Computed values

PBE0-D3(BJ)/SMD//B3LYP-D4 run on Si–O bond-breaking reaction between H2O and the organosilicate low-k model compound Si(CH3)2(OH)-OSiH3 in the aqueous phase, associative mechanism in pure water, 3 extra explicit H2O, alternative to the lowest-energy path found (remark: this method missed its lab check) finished: largest free energy barrier at 25 °C measured from the reactants or any preceding minimum = 124.2 kJ/mol
ωB97M-V/C-PCM//B3LYP-D4 run on splitting of the Ge-Ge bond by aqueous F⁻ in the GeH2(OH)-GeH3 cluster representing germanium, associative pathway, second alternative to the lowest one located, 3 additional explicit waters, etchant concentration 1 mol/L (remark: this method missed its lab check; rough, as a constrained structure stands in for a saddle; ωB97M-V's barriers for Ge and SiGe are far above those from measured etch rates) finished: largest free energy barrier at 25 °C measured from the reactants or any preceding minimum = 111.8 kJ/mol
r²SCAN-D4/SMD//B3LYP-D4 run on aqueous cleavage of the Si-O bond of Si(CH3)3-OSi(CH3)2(OSi(CH3)3) by acid hydrolysis with H3O⁺, explicit solvation by 3 extra waters, 1 molar etchant, direct channel, not via an adduct (remark: this method missed its lab check; probably too high, as the hydronium must stay beside the bond) finished: largest free energy barrier at 25 °C measured from the reactants or any preceding minimum = 94.7 kJ/mol, log10 of the pseudo-first-order Eyring rate constant per bond in s⁻¹ at 25 °C and 1 mol/L etchant = -3.8
ωB97M-V/C-PCM//B3LYP-D4 run on the aqueous oxidation of the Si-Si bond of SiH(SiH3)2-SiH3 (a cluster model of silicon) by H2O2, 3 further explicit waters, etchant at 1 mol/L, multistep oxidation (remark: this method missed its lab check) finished: largest free energy barrier at 25 °C measured from the reactants or any preceding minimum = 139.4 kJ/mol, log10 of the pseudo-first-order Eyring rate constant per bond in s⁻¹ at 25 °C and 1 mol/L etchant = -11.6
LC-ωPBE-D3(BJ)/SMD//B3LYP-D4 run on Si-O bond-breaking step in wet etching of low-k SiCOH (modeled by the Si(CH3)3-OSiH3 cluster) by H2SO4 in water, 3 additional explicit water molecules, 1 M preassociated etchant, direct pathway without adduct formation (remark: this method missed its lab check) finished: largest free energy barrier at 25 °C measured from the reactants or any preceding minimum = 92.8 kJ/mol, per-bond log10 TST rate (rate in s⁻¹) for 1 M preassociated etchant at T = 25 °C = -3.5
r²SCAN-D4/SMD//B3LYP-D4 run on aqueous Ga–Sb oxidation reaction between H2O2 and the Ga(OH)2(H2O)–SbH2 molecular cluster model of GaSb, 3 extra explicit H2O, [etchant] = 1 M, multistep oxidation pathway (remark: this method missed its lab check; B3LYP-D4 and ωB97M-V disagree, so the saddle may be misplaced; the metal has fewer neighbors than in many solids, so may react far more easily than its film; the metal may hold too few waters; ωB97M-V's barriers on metals are below measured ones) finished: largest free energy barrier at 25 °C measured from the reactants or any preceding minimum = 60.0 kJ/mol, log10 of the pseudo-first-order Eyring rate constant per bond in s⁻¹ at 25 °C and 1 mol/L etchant = 2.3
ωB97M-V/C-PCM//B3LYP-D4 run on H3PO4-mediated Si–N bond cleavage in the Si(OH)3-NH2 cluster model of SiN_x in water, explicit solvation by 2 further H2O, 1 mol dm⁻³ etchant, by an associative mechanism (remark: this method missed its lab check; ωB97M-V's Si-N barriers are far below those from measured etch rates) finished: largest free energy barrier at 25 °C measured from the reactants or any preceding minimum = 25.1 kJ/mol, log10 of the pseudo-first-order Eyring rate constant per bond in s⁻¹ at 25 °C and 1 mol/L etchant = 8.4
PBE0-D3(BJ)/SMD//B3LYP-D4 run on aqueous Zr(OH)3-OZr(OH)3 + HF + H3O⁺ reaction (Zr–O cleavage, ZrO2 cluster model), 3 extra explicit H2O, [preassociated etchant] = 1 M, via initial coordination of the entering group to the metal (remark: this method missed its lab check; the metal has fewer neighbors than in many solids, so may react far more easily than its film; the metal may hold too few waters; ωB97M-V's barriers on metals are below measured ones; forms with a further bridge, which can be much lower, were left out) finished: largest free energy barrier at 25 °C measured from the reactants or any preceding minimum = 42.7 kJ/mol, per-bond log10 TST rate (rate in s⁻¹) for 1 M preassociated etchant at T = 25 °C = 5.3
r²SCAN-D4/SMD//B3LYP-D4 run on aqueous cleavage of the Si-O bond of Si(OH)2-O in the ring Si(OH)2O(Si(OH)2O)3 (a cluster model of SiO2) by water (helped by H3PO4), 3 additional explicit waters, etchant concentration 1 mol/L, associative mechanism, alternative to the lowest-energy path located (remark: this method missed its lab check) finished: largest free energy barrier at 25 °C measured from the reactants or any preceding minimum = 89.0 kJ/mol
r²SCAN-D4/SMD//B3LYP-D4 run on Si–N bond cleavage in Si(NH2)2(OH)-NHSiH3 (silicon nitride cluster model) via acid hydrolysis with aqueous H3O⁺, no further explicit waters, etchant at 1 mol/L, associative path (remark: this method missed its lab check; probably overstates the barrier, as another protonated group would leave first; with so few waters the separated reactants lie too high, so the etchant seems too reactive; ωB97M-V's Si-N barriers are far below those from measured etch rates) finished: largest free energy barrier at 25 °C measured from the reactants or any preceding minimum = 112.7 kJ/mol, log10 of the pseudo-first-order Eyring rate constant per bond in s⁻¹ at 25 °C and 1 mol/L etchant = -6.9
PBE0-D3(BJ)/SMD//B3LYP-D4 run on aqueous cleavage of the Sn-O bond of Sn(OH)3-OSi(OH)3 (a cluster model of a silicate of Sn) by water, +3 explicit H2O, pure H2O, hydrolysis (remark: this method missed its lab check; rough, as its top isn't a saddle; the metal has fewer neighbors than in many solids, so may react far more easily than its film; the metal may hold too few waters; ωB97M-V's barriers on metals are below measured ones; forms with a further bridge, which can be much lower, were left out) finished: largest free energy barrier at 25 °C measured from the reactants or any preceding minimum = 37.6 kJ/mol, log10 of the pseudo-first-order Eyring rate constant per bond in s⁻¹ at 25 °C in pure water = 6.2
LC-ωPBE-D3(BJ)/SMD//B3LYP-D4 run on wet-etch step in which HCl in water breaks the Si-O bond of the SiO2 cluster model Si(OSiH3)F2-OSiH3, 3 further explicit waters, etchant at 1 mol/L, its parts already together, a second alternative to the lowest path found, associative path (remark: this method missed its lab check) finished: largest free energy barrier at 25 °C measured from the reactants or any preceding minimum = 97.4 kJ/mol
ωB97M-V/C-PCM//B3LYP-D4 run on aqueous cleavage of the Si-C bond of Si(OH)3-CH2OH (a cluster model of a low-k film, as made or after a plasma) by water, associative mechanism in pure water, 3 extra explicit H2O, alternative to the lowest-energy path found (remark: this method missed its lab check) finished: largest free energy barrier at 25 °C measured from the reactants or any preceding minimum = 166.4 kJ/mol
PBE0-D3(BJ)/SMD//B3LYP-D4 run on Sc-N bond-breaking step in wet etching of ScN (modeled by the Sc(OH)2(H2O)-NHSc(OH)2(H2O) cluster) by liquid water, +3 explicit H2O, pure H2O, hydrolysis (remark: this method missed its lab check; the metal has fewer neighbors than in many solids, so may react far more easily than its film; the metal may hold too few waters; ωB97M-V's barriers on metals are below measured ones; forms with a further bridge, which can be much lower, were left out) finished: largest free energy barrier at 25 °C measured from the reactants or any preceding minimum = 46.4 kJ/mol, log10 of the pseudo-first-order Eyring rate constant per bond in s⁻¹ at 25 °C in pure water = 4.7
LC-ωPBE-D3(BJ)/SMD//B3LYP-D4 run on aqueous-phase scission of the silicon–oxygen bond in SiF3-OSiH3 (a molecular model for SiO2) by the H2F3⁻ ion, explicit solvation by 3 further H2O, 1 mol dm⁻³ etchant, by an associative mechanism (remark: this method missed its lab check) finished: largest free energy barrier at 25 °C measured from the reactants or any preceding minimum = 33.7 kJ/mol, log10 of the pseudo-first-order Eyring rate constant per bond in s⁻¹ at 25 °C and 1 mol/L etchant = 6.9
r²SCAN-D4/SMD//B3LYP-D4 run on Si-O bond-breaking step in wet etching of low-k SiCOH (modeled by the Si(CH3)(OH)2-OSiH3 cluster) by H2SO4 in water, 3 more waters included explicitly, 1 mol dm⁻³ etchant with its components already associated, proceeds associatively (remark: this method missed its lab check) finished: largest free energy barrier at 25 °C measured from the reactants or any preceding minimum = 78.3 kJ/mol, per-bond log10 TST rate (rate in s⁻¹) for 1 M preassociated etchant at T = 25 °C = -0.9
ωB97M-V/SMD//B3LYP-D4 run on Si–N bond-breaking reaction of Si(NH2)3-NHSiH3 (a cluster representing silicon nitride) with HF and HCl in water, 3 more waters included explicitly, 1 mol dm⁻³ etchant with its components already associated, proceeds associatively (remark: this method missed its lab check; probably overstates the barrier, as another protonated group would leave first; ωB97M-V's Si-N barriers are far below those from measured etch rates) finished: largest free energy barrier at 25 °C measured from the reactants or any preceding minimum = 54.9 kJ/mol, per-bond log10 TST rate (rate in s⁻¹) for 1 M preassociated etchant at T = 25 °C = 3.2
PBE0-D3(BJ)/SMD//B3LYP-D4 run on the aqueous cleavage of the Si-N bond of Si(NH2)(OH)2-NH2 (a cluster model of silicon nitride) by H3PO4, 3 further explicit waters, etchant at 1 mol/L, an alternative to the lowest path found, associative path (remark: this method missed its lab check; ωB97M-V's Si-N barriers are far below those from measured etch rates) finished: largest free energy barrier at 25 °C measured from the reactants or any preceding minimum = 36.5 kJ/mol
ωB97M-V/SMD//B3LYP-D4 run on aqueous-phase breaking of the Ge-H bond of GeF3-H by the F⁻ ion, 3 additional explicit waters, etchant concentration 1 mol/L, associative mechanism, alternative to the lowest-energy path located (remark: this method missed its lab check; rough, as a constrained structure stands in for a saddle; ωB97M-V's barriers for Ge and SiGe are far above those from measured etch rates) finished: largest free energy barrier at 25 °C measured from the reactants or any preceding minimum = 96.7 kJ/mol
PBE0-D3(BJ)/SMD//B3LYP-D4 run on the aqueous cleavage of the Ge-H bond of Ge(SiH3)2F-H (a cluster model of SiGe) by HF, 3 further explicit waters, etchant at 1 mol/L, associative path (remark: this method missed its lab check; ωB97M-V's barriers for Ge and SiGe are far above those from measured etch rates) finished: largest free energy barrier at 25 °C measured from the reactants or any preceding minimum = 115.3 kJ/mol, log10 of the pseudo-first-order Eyring rate constant per bond in s⁻¹ at 25 °C and 1 mol/L etchant = -7.4
r²SCAN-D4/SMD//B3LYP-D4 run on the aqueous cleavage of the Si-Cl bond of Si(OSiH3)(OH)2-Cl (a cluster model of SiO2 with leftover Cl) by water, 3 further explicit waters, in pure water, direct path with no adduct (remark: this method missed its lab check) finished: largest free energy barrier at 25 °C measured from the reactants or any preceding minimum = 39.5 kJ/mol, log10 of the pseudo-first-order Eyring rate constant per bond in s⁻¹ at 25 °C in pure water = 5.9
PBE0-D3(BJ)/SMD//B3LYP-D4 run on the aqueous cleavage of the Si-C bond of Si(OH)3-CH=CH2 (a cluster model of a low-k film, as made or after a plasma) by HF, 3 further explicit waters, etchant at 1 mol/L, an alternative to the lowest path found, direct path with no adduct (remark: this method missed its lab check) finished: largest free energy barrier at 25 °C measured from the reactants or any preceding minimum = 137.1 kJ/mol
ωB97M-V/SMD//B3LYP-D4 run on the aqueous cleavage of the Si-O bond of Si(OH)2F-OSi(OH)3 (a cluster model of SiO2) by water, 3 further explicit waters, in pure water, an alternative to the lowest path found, associative path (remark: this method missed its lab check) finished: largest free energy barrier at 25 °C measured from the reactants or any preceding minimum = 56.4 kJ/mol
LC-ωPBE-D3(BJ)/SMD//B3LYP-D4 run on aqueous cleavage of the Si-H bond of SiH(SiH3)2-H (a cluster model of silicon) by two HF, 3 more waters included explicitly, 1 mol dm⁻³ etchant with its components already associated, proceeds associatively (remark: this method missed its lab check) finished: largest free energy barrier at 25 °C measured from the reactants or any preceding minimum = 94.7 kJ/mol, per-bond log10 TST rate (rate in s⁻¹) for 1 M preassociated etchant at T = 25 °C = -3.8